crystal	symmetry	functional	remark	calculated maximum bandgap in the neighbourhood of the Fermi energy [eV]
Sc2CrSbO8	Cmmm	DD-RSH-CAM	doubtful	1.017